Formula  Space group  Case  Functional  Calculated band gap [eV]
CrAs2  Pnn2  at 2.5 GPa  PBEsol+DMFT  0.00